DFT results

At the RPBE-D3//r2SCAN+rVV10 level, NH2 on H-covered GaN(0001) where H occupies 3/4 of the top-layer Ga atoms (0.95 intact molecules per nm²) (remark: not checked against measurements; the slab has an unscreened polarization field; at best metastable, as a reacted form is lower in r2SCAN+rVV10) shows an adsorption energy (negative if bound) of -1.57 eV.
According to r2SCAN+rVV10, the band of the umbrella of CH3 bonded to N (one mode per cell) at the reacting site before the step O-Hf(NEtMe)(OH)2* + H2O → O-Hf(OH)3* + HNEtMe (earlier: Hf(NEtMe)4 binds at O-H and loses NEtMe as HNEtMe, then H2O replaces the grafted group's NEtMe with OH, releasing HNEtMe (twice)) on α-cristobalite SiO2(101) with 4.9 single silanols per nm² (1.6 nm² cell) (remark: such values missed their lab check in r2SCAN+rVV10) has a harmonic wavenumber of 1444 cm-1.
According to PBE0-D4//rev-vdW-DF2, solid Fe(C12H13)(C5H5) (C12H13 has SMILES C1=CC(CCc2ccc[cH-]2)=CC1) (crystalline molecular solid, P21/c, 4 formula units per primitive unit cell, crystallographic disorder removed in the model) (remark: the same calculation in rev-vdW-DF2 missed its lab check on differences between like compounds) has a static sublimation energy (no vibrations) of 110.9 kJ/mol, a sublimation enthalpy at 298 K (estimated as the static energy minus 2RT) of 106.0 kJ/mol and a D4 dispersion part of the static sublimation energy of 122.4 kJ/mol.
At the DFT (r2SCAN) level, a freestanding 0.58-nm-diameter nanowire oriented along the [110] direction of intermetallic Nb3Al (Pm-3n, #223) (11 atoms/cell, cell formula Al3Nb8) (remark: partly reconstructed from the ideal cut; magnetic here, unlike the bulk, perhaps spuriously; functionals differ widely on its moments) shows a largest atomic magnetic moment of 0.51 μB, a lowest atomic magnetic moment (negative if opposed to the largest) of -0.12 μB and a net sum of the atomic magnetic moments (per 11-atom cell) of 0.62 μB.
According to BEEF-vdW on rev-vdW-DF2 geometries, an ordered monolayer of the phosphonic acid C6H7O3P (R-PO(OH)2 → RPO3H* + ½ H2, R = phenyl) on unmodified platinum (111) (coverage 3.75 molecules nm⁻², 1 per surface cell) (remark: not checked against measurements) has a reaction energy per molecule (from the uncoated surface and the gas, negative if favourable) of -0.68 eV and a work function of the uncoated surface of 5.92 eV.
According to RPBE on rescaled rev-vdW-DF2 geometries, a layer of atomic O on the Si-terminated NbSi2(10-12) surface (9.8 O atoms/nm²) (remark: the same calculation in rev-vdW-DF2 missed its lab check on pure metals; the layer reconstructs the surface, and other reconstructions may be lower; metastable, as a structure with one of the layer's atoms under the surface lies lower) has a mean adsorption energy per O atom (O taken from gaseous H2O minus H2, negative if exothermic) of -0.98 eV.
At the DD-r2SCAN level, the Ge(Al)-Ge(Al) complex in wurtzite AlN (ground-state configuration in each charge state) (remark: the pair may not be bound; not checked against measurements) shows a lowest principal value of the elastic dipole (positive if it expands the crystal) (charge +2, Fermi level at the valence band top) of -5.8 eV, a middle principal value of the elastic dipole (positive if it expands the crystal) (charge +2, Fermi level at the valence band top) of -5.7 eV and a highest principal value of the elastic dipole (positive if it expands the crystal) (charge +2, Fermi level at the valence band top) of 14.7 eV.
At the DFT (r2SCAN) level, an O atom (bonded to 1 In and 2 Ga; 2.80 Å from the defect) at interstitial H (charge -1; as H on metal; nearest metals Ga at 1.6 Å, In at 2.3 Å, Ga at 3.0 Å, In at 3.1 Å and Ga at 3.2 Å) in indium gallium oxide (amorphous, 1 In per 5 Ga) (remark: not checked against measurements; a learned potential made the glass; usually not the lowest form at this charge; without the cell's charged background, about 0.2 eV higher per unit of positive charge; with the core hole its sign may differ) shows an initial-state O 1s binding-energy shift (relative to its element's mean in the defect-free film) of 0.17 eV and an initial-state O 1s binding-energy shift (relative to the same atom without the defect) of -0.12 eV.
According to HSE06 on r2SCAN geometries, an O atom (bonded to 1 In and 1 Ga at 1.81 to 2.07 Å) in indium gallium oxide (amorphous, 1 In per 2 Ga) (pristine structure from quench run 4) (remark: such values missed their lab check; a learned potential made the glass) has a quadrupole coupling C_Q of ¹⁷O of -6.07 MHz.
According to RPBE-D3//r2SCAN+rVV10, WCl5 on fluorinated r-SnO2(110) with terminal and bridging F densities of 4.7 and 4.7 nm⁻² (0.78 intact molecules per nm²) (remark: not checked against measurements; a self-trapped state could be lower; the gap nearly closes, so it's sensitive to the cell and method; depends on the slab's thickness) has an adsorption energy (negative if bound) of -1.57 eV.
According to DD-PBE0 on HSE06 geometries, the Zr(Hf)-Lu(Hf) complex in monoclinic HfO2 (charge 0, spin 1/2, about C1 symmetry, nucleus: Zr with 7 O at 2.01 to 2.27 Å, part of the defect, 3.8 Å from the atom with the most spin) (remark: the isotropic part lacks core polarization) has an axial ⁹¹Zr hyperfine coupling b (A∥ = a + 2b) of -0.08 MHz.
According to hybrid DFT (HSE06), Ca on Al's site in Ga7AlAs8 (F-43m) (an ordered alloy, with the pure elements as reservoirs) (remark: not checked against measurements) has a formation energy with Fermi level in mid gap of 0.98 eV, a most stable charge with Fermi level in mid gap of -1 e, a formation energy with Fermi level at valence band top (charge 0) of 1.45 eV and a formation energy with Fermi level at valence band top (charge -1) of 1.73 eV.
At the HISS level, the H(i)-Si(C) complex in cubic diamond (C) (total magnetic moment 1 μB for q = 0 and 0 μB for q = -1, metastable configuration at q = 0) (remark: the pair isn't bound at some charges) shows a mass-weighted displacement ΔQ between the charge states (0/-1) of 0.73 amu^½ Å and a largest displacement of an atom between the charge states (0/-1) of 0.11 Å.
At the hybrid DFT (HSE06) level, Pt(Ta) in ferroelectric SrBi2Ta2O9 (remark: a lower state may be missing) shows a lowest stable charge of -3 e.
According to r2SCAN+rVV10, interstitial Pd in rhombohedral Bi2Se3 (R-3m) (remark: this charge state isn't settled) has a Bader charge of the Pd atom (defect charge +2) of 0.33 e.
According to rev-vdW-DF2, SiH2Cl2 adsorbed on bare Nb(110) (coverage 0.81 per nm², intact) (remark: the same calculation in r2SCAN+rVV10 missed its lab check; at best metastable, as a reacted form is lower in r2SCAN+rVV10) has an adsorption energy (negative if bound) of -2.06 eV.